First-principles data

Q: What does optB88-vdW//rev-vdW-DF2 give for the reaction Al(acac)(CH3)* → Al(acac)* + CH3* on Al/Co-terminated CoAl(110) (acac: acetylacetonate) (remark: the same calculation in rev-vdW-DF2 missed its lab check; the program warned about an electronic state)?
A: The reaction barrier measured from the adsorbed reactant is 0.54 eV.